First-principles data

According to transition-state theory on r2SCAN+rVV10 (no better than guessing on published processes), the initial uptake of SiCl4 with no inhibitor on clean silicon (100) with p(2×2) buckled dimers versus amorphous SiO2 with OH groups at a density of 4.1 nm⁻² (p_precursor = 10 Pa) (remark: this method missed its lab check on sticking probabilities; first steps on ideal surfaces, not a film's selectivity; one patch of a glass that a learned potential made; the reference surface relaxed to a lower form; the slab has a lower form; this approach missed its lab check on selectivity; uptake on bare Si may be too low) has a log10 of the uptake rate on bare Si over that on SiO2 (400 °C) of 5.2, a log10 of the uptake rate on bare Si over that on SiO2 (500 °C) of 4.8 and a log10 of the uptake rate on bare Si over that on SiO2 (600 °C) of 4.3.